Simulation summary

compound	system	theory	remark	zero-phonon line (ZPL) for hole capture at q = +1 [eV]	structural relaxation energy after a defect of charge +1 captures a hole [eV]	mean phonon energy E_ph for capture of a hole by the +1 charge state [meV]	lower limit of the Huang-Rhys parameter for hole capture at q = +1	ΔE_b (classical, nonradiative hole capture, q = +1) [eV]	luminescence band maximum for radiative capture of a hole by the defect with charge +1 [eV]
zinc-blende ZnS	interstitial Mg atom	DD-RSH-CAM	a lower state may be missing; this method missed its lab check on levels	3.81	0.96	31	31.2	2.14	2.86